r2SCAN+SOC predicts that Sn2Zr3Se8 (C2/m) has a conduction-band effective mass of 0.43 m_0.

MS-PBEl predicts that InGeS3 (C2/m) has a conduction-band effective mass of 0.32 m_0.